Simulation summary

r²SCAN+rVV10 gives RbTcI6 (space group No. 12) a magnetization of 0.095 T and a spin polarization at the Fermi level of -5 %.

r²SCAN predicts that La5Ag2Al (space group No. 140) has a magnetization of 0.036 T and a spin polarization at the Fermi level of 3 %.

r²SCAN gives Co3NiN (space group No. 221) a magnetization of 1.31 T and a spin polarization at the Fermi level of -81 %.

r²SCAN+rVV10 gives RbCd2PuCl8 (space group No. 2) a magnetization of 0.17 T.

r²SCAN gives NaLa2PtO6 (space group No. 14) a magnetization of 0.087 T and a spin polarization at the Fermi level of -95 %.

r²SCAN+U gives Mn6O7F5 (space group No. 38) a magnetization of 0.061 T.

r²SCAN gives Ag2AuF6 (space group No. 14) a magnetization of 0.086 T and a spin polarization at the Fermi level of -100 %.

r²SCAN gives La6Zn2C (space group No. 14) a magnetization of 0.015 T and a spin polarization at the Fermi level of -3 %.